DFT results

a single Mn adatom on W(110) under 3% of biaxial compression by transition-state theory on r2SCAN+rVV10 (remark: not checked against measurements) → hopping rate per path in the easiest direction at 25 °C 5.5e+06 s⁻¹, hopping rate per path in the easiest direction at 100 °C 7.5e+07 s⁻¹, hopping rate per path in the easiest direction at 250 °C 1.5e+09 s⁻¹, hopping rate per path in the easiest direction at 400 °C 7.8e+09 s⁻¹
Cl adatom on Ta(100) by transition-state theory on RPBE with r2SCAN+rVV10's prefactor (remark: the same calculation in r2SCAN+rVV10 missed its lab check on barriers; only a scale, as the barrier is under 3 kT) → hopping rate per path in the easiest direction at 250 °C 3.6e+11 s⁻¹, hopping rate per path in the easiest direction at 400 °C 6.6e+11 s⁻¹
isolated Co adatom on the single-layer Cu0.75Co0.25/Cu(111) surface alloy by transition-state theory on r2SCAN+rVV10 with PBEsol's prefactor (remark: not checked against measurements; the saddle is unconfirmed; the added element's arrangement is assumed) → hopping rate per path in the easiest direction at 25 °C 4.7e+09 s⁻¹, hopping rate per path in the easiest direction at 100 °C 1.6e+10 s⁻¹, hopping rate per path in the easiest direction at 250 °C 6.5e+10 s⁻¹
single adatom of W on Ru(0001) with one quarter of its top-layer sites taken by Pd by transition-state theory on PBEsol with r2SCAN+rVV10's prefactor (remark: not checked against measurements; the added element's arrangement is assumed) → hopping rate per path in the easiest direction at 25 °C 1.1e-16 s⁻¹, hopping rate per path in the easiest direction at 100 °C 5.5e-11 s⁻¹, hopping rate per path in the easiest direction at 250 °C 0.00017 s⁻¹, hopping rate per path in the easiest direction at 400 °C 0.67 s⁻¹
a single Ta adatom on Pt(111) under 3% of biaxial compression by transition-state theory on r2SCAN+rVV10 (remark: not checked against measurements; the program warned about an electronic state; only a scale, as the barrier is under 3 kT) → hopping rate per path in the easiest direction at 25 °C 2.6e+11 s⁻¹, hopping rate per path in the easiest direction at 100 °C 4.3e+11 s⁻¹, hopping rate per path in the easiest direction at 250 °C 7.8e+11 s⁻¹, hopping rate per path in the easiest direction at 400 °C 1.1e+12 s⁻¹
one W adatom on the Ti(0001) surface biaxially compressed by 3% by transition-state theory on PBEsol (remark: not checked against measurements; a lower route may have been missed; functionals disagree on its spin; the clean slab's structure differs between functionals; the prefactor is assumed, and may be tenfold off) → hopping rate per path in the easiest direction at 25 °C 2.7e+08 s⁻¹, hopping rate per path in the easiest direction at 100 °C 2.5e+09 s⁻¹, hopping rate per path in the easiest direction at 250 °C 3.6e+10 s⁻¹, hopping rate per path in the easiest direction at 400 °C 1.6e+11 s⁻¹
a single Cu adatom on Al(111) with Ti in a quarter of its top layer by transition-state theory on PBEsol with r2SCAN+rVV10's prefactor (remark: not checked against measurements; the adatom is metastable, as it's lower once it enters or rearranges the surface; the added element's arrangement is assumed) → hopping rate per path in the easiest direction at 25 °C 8.3e+08 s⁻¹, hopping rate per path in the easiest direction at 100 °C 3.9e+09 s⁻¹, hopping rate per path in the easiest direction at 250 °C 2.2e+10 s⁻¹, hopping rate per path in the easiest direction at 400 °C 5.8e+10 s⁻¹